DFT results

compound; case; method; remark; result
am-In2O3; O vacancy (charge +1); LAK on r²SCAN geometries; "not checked against measurements; a learned potential made the glass; such forms are almost never the stable ones; most sites may ionize in a larger cell"; "square root of the second central moment of the full In, Ga and H EPR hyperfine pattern (mean over 6 sites) 275.5 mT; SD of the complete ESR hyperfine pattern from In, Ga and H (minimum of 6 sites) 200.8 mT; standard deviation σ of the entire electron paramagnetic resonance spectrum due to indium, gallium and hydrogen hyperfine splittings, largest of 6 sites 372.9 mT; 1σ spread of ΔB_rms for the full ESR pattern from In, Ga and H hyperfine splittings (6 sites) 71.0 mT"
monoclinic HfO2(-111) after chlorination, carrying 2.3 terminal Cl/nm² and 6.9 bridging Cl/nm²; etch step *HfCl3 + *O + HF(g) + HF(g) → *HfCl3-F + *O-H + HF(g) (HF splitting its H-F bond over HfCl3 and O, with a second HF as the proton's relay), 1.31 nm² cell; transition-state theory on rev-vdW-DF2//r²SCAN+rVV10; "not checked against measurements; includes the strain of a crowded layer"; "lg(k/s⁻¹) at 25 °C, reactant already adsorbed -5.5; lg(k/s⁻¹) at 250 °C, reactant already adsorbed 1.3; lg(k/s⁻¹) at 600 °C, reactant already adsorbed 4.9"
In-Ga-O in the amorphous phase (In:Ga at. ratio 1:5); "Ga atom (neighbours O at 1.80, 1.93, 2.11 and 2.23 Å; H at 1.56 Å; nearest metal Ga at 2.89 Å; 1.56 Å from the defect) at interstitial H (charge -1; as H on metal; nearest metals Ga at 1.6 Å, Ga at 2.0 Å, Ga at 2.4 Å, In at 3.1 Å and Ga at 3.2 Å)"; DFT (r2SCAN); "not checked against measurements; a learned potential made the glass; usually not the lowest form at this charge; without the cell's charged background, about 0.2 eV higher per unit of positive charge; with the core hole its sign may differ"; "Ga 1s binding energy shift in the initial-state approximation, relative to the Ga mean in the pristine film -0.06 eV; Ga 1s binding energy shift in the initial-state approximation, relative to the same atom without the defect -0.03 eV"
isolated neutral Ti–Sn atom pair; lowest electronic state found, relative to the separate atoms; scalar-relativistic MP2; not checked against measurements; "interaction energy at a separation of 1.2 Å 71.35 eV; interaction energy at a separation of 1.3 Å 47.77 eV; interaction energy at a separation of 1.4 Å 31.88 eV; interaction energy at a separation of 1.5 Å 20.51 eV; interaction energy at a separation of 1.6 Å 13.41 eV; interaction energy at a separation of 1.8 Å 4.695 eV"
gas-phase ion-pair formation e⁻ + SiF4(PMe3) → SiF4⁻ + PMe3⁺ + e⁻; -; PBE0-D3(BJ)//ωB97X-D3(BJ); not checked against measurements; thermodynamic threshold energy at 0 K 8.12 eV
dissociative electron attachment to gas-phase ICl yielding Cl⁻ and I; -; CCSD(T)//ωB97X-D3(BJ); not checked against measurements; thermodynamic threshold energy at 0 K -1.49 eV
Ga-Zn-O in the amorphous phase (Ga:Zn at. ratio 1:1); Zn atom (bonded to 4 O at 1.93 to 2.01 Å), defect-free, quenched sample 2; DFT (r2SCAN); "such values missed their lab check; a learned potential made the glass"; "⁶⁷Zn NQCC (C_Q) -13.8 MHz; EFG asymmetry parameter η 0.62"
aqueous cleavage of the Si-O bond of SiF2-O in the ring SiF2O(SiH2O)4 (a cluster model of SiO2) by water; 3 further explicit waters, in pure water, associative path; ωB97M-V/SMD//B3LYP-D4; this method missed its lab check; "third-intermediate (adduct) electronic energy relative to the reactants at infinite separation -18.8 kJ mol⁻¹; electronic energy of TS4 (Si–O bond cleavage) relative to the separated reactants -17.8 kJ mol⁻¹; electronic energy of the product complex relative to the isolated reactants -24.9 kJ mol⁻¹"
bare Cu(111) surface; N atom (bonded to 2 N, and to Cu of the surface) of intact adsorbed benzotriazole, coverage 1.14 per nm²; PBEsol ΔSCF on r²SCAN+rVV10 geometries; its lab check passed, but had no case like this; Fermi-referenced N 1s XPS binding energy calibrated to a single measured peak 400.19 eV
amorphous InGaZnO4 (cooled at 270 K/ps); "In atom (bonded to 6 O; 3.91 Å from the defect) at interstitial H (charge -1; as H on metal; nearest metals In at 1.8 Å, Zn at 2.1 Å, In at 2.8 Å, Ga at 3.1 Å and Zn at 3.3 Å)"; HSE06 on r²SCAN geometries; "such values missed their lab check, which had only other elements; a learned potential made the glass; usually not the lowest form at this charge; includes a lasting rearrangement of the glass"; ¹¹⁵In NMR quadrupolar coupling parameter C_Q -250 MHz
amorphous HfO2 on monolayer MoS2; "O atom (bonded to 3 Hf at 2.03 to 2.10 Å; 6.3 Å into the amorphous HfO2 from the interface) in a stack"; HSE06 ΔSCF on HSE06+D3(BJ) geometries; "atoms' shifts narrowly missed their lab check; one small model of the interface"; oxygen 1s binding energy minus its average over the interior of the amorphous HfO2 layer -0.02 eV
added Al atom in a-Y2Si2O7; mean over cells' lowest sites; PBEsol on r²SCAN geometries; "not checked against measurements; a learned potential made the glass; a charge between them is left out, as it didn't stay on the guest"; (3+/1+) level relative to the valence band maximum 3.12 eV
4H-SiC; substitutional copper on the silicon site, 4H polytype, charge +1, spin 1, on the hexagonal site of Si, about C1 symmetry, nucleus: C with 3 Si at 1.88 to 1.90 Å and 1 Cu at 2.02 Å, 3.27 Å from the atom with the most spin; r²SCAN on HSE06 geometries; -; atomic spin population (Voronoi partitioning) 0.108 electrons
In-Zn-O in the amorphous phase (In:Zn at. ratio 1:1); O atom (bonded to 1 In and 2 Zn at 1.91 to 2.16 Å), defect-free, quenched sample 4; DFT (r2SCAN); "such values missed their lab check; a learned potential made the glass"; "¹⁷O quadrupolar coupling constant C_Q 3.86 MHz; EFG asymmetry parameter η 0.58"
process WO2H(g) + e⁻ → WO2(g) + H⁺(g) + 2e⁻; -; CCSD(T)//ωB97X-D3(BJ); "not checked against measurements; some of this molecule's thresholds have a large triples correction"; thermodynamic threshold energy at 0 K 16.84 eV
In-site-doped InP (F-43m) with 6.1×10²⁰ Be atoms per cm³ (3.12% of that sublattice); periodic array of neutral dopants, at the undoped r2SCAN+rVV10 lattice, no spin-orbit coupling; DFT (r2SCAN); not checked against measurements; Fermi energy measured down from the top of the valence band in the dopant-free host with as many holes and a uniform neutralizing background 0.175 eV
TiCl3–TiSi2(131) adsorption system (Strukturbericht C54 substrate, Si/Ti termination, Miller indices in the a < b < c setting); -; rev-vdW-DF2; this method missed its lab check on binding energies; "G_ads (harmonic), 10 Pa, 200 °C -3.01 eV; G_ads (harmonic), 10 Pa, 300 °C -2.73 eV; G_ads (harmonic), 10 Pa, 400 °C -2.46 eV"
a shorted capacitor of wurtzite Al0.75Sc0.25N (0001) between Ni(111) electrodes; 8 cation planes thick, ordered alloy with zigzag chains of the rarer cation, fcc Ni strained to fit the film, abrupt single-domain model; r²SCAN+rVV10; not checked against measurements; "minimum principal strain of the electrode matched to the film (tensile positive) -1.1 %; max. principal electrode strain for lattice matching to the film (tensile > 0) -0.5 %"
the reaction 1/2 [RuF5]2(g) + 3/4 Si3H8(g) → RuSi(s) + 5/4 SiF4(g) + 3 H2(g); -; ωB97M(2) with measured sublimation enthalpies and rev-vdW-DF2's formation energy of the solid; the same calculation in ωB97M-V missed its lab check; reaction enthalpy ΔH at T = 298 K -12.81 eV
an adlayer of atomic O on Si-terminated MnP-type RhSi(011) (axes b < a < c); 1.58 nm² cell; rev-vdW-DF2; "not checked against measurements; the surface itself rearranges; lies above a mixture of thinner and denser layers in rev-vdW-DF2"; "average formation energy per adsorbate with respect to O2 gas, 5.1 adsorbates/nm² -2.37 eV; average formation energy per adsorbate with respect to O2 gas, 7.6 adsorbates/nm² -2.54 eV"
amorphous In-Ga oxide (In:Ga = 1:2); "O atom (bonded to 2 In and 1 Ga; 3.11 Å from the defect) at an O vacancy holding one H (charge +1; as H on metal; the missing O was bonded to 4 In; nearest metals In at 2.1 Å, In at 2.2 Å, In at 2.3 Å, Ga at 3.3 Å and In at 3.6 Å)"; HSE06 on r²SCAN geometries; "such values missed their lab check; a learned potential made the glass"; ¹⁷O quadrupolar coupling constant C_Q 6.19 MHz
bare Si(100) p(2×2) surface with tilted dimers; "C atom (in C9H17HfN2; bonded to H, 2 C and Hf; one of 5 alike) of the adsorbed product of the step HfCp(NMe2)3 → Hf(C5H5)(NMe2)2* + NMe2*, coverage 0.85 per nm²"; PBEsol ΔSCF on r²SCAN+rVV10 geometries; "its lab check passed, but had no case like this; the product may have lower forms"; binding energy E_b of the carbon 1s level with respect to the vacuum level of the surface without adsorbates (calibrated to one measured line) 290.06 eV
pristine Ru(0001); full inhibitor layer of pinacolborane (bound by HBpin → BC6H12O2* + ½ H2), 1.57 nm² cell, 2.5 molecules per nm²; r²SCAN+rVV10; -; "largest pinhole diameter after desorption of the least strongly bound molecule 5.3 Å; A_vdW/A_surface, with A_vdW the area covered by the molecules' van der Waals spheres 0.92; widest opening diameter 1.2 Å; mean top-atom height of the adsorbed molecules above the surface 5.7 Å"
hydroxylated monoclinic ZrO2 (-111) surface with a bridging OH density of 4.5 nm⁻²; reaction O-H* + RuCpEt(CO)2 → O-RuEt(CO)2* + CpH (RuCpEt(CO)2 = dicarbonyl(cyclopentadienyl)(ethyl)ruthenium), 1.33 nm² cell; ωB97M-V//r²SCAN+rVV10; not checked against measurements; "final-state energy with products adsorbed, relative to reactants at infinite separation 0.56 eV; ΔE, separated reactants → separated products 1.60 eV; reaction energy including product desorption, relative to the separated reactants, with the surface annealed 0.88 eV; E_des of the gaseous product 1.05 eV"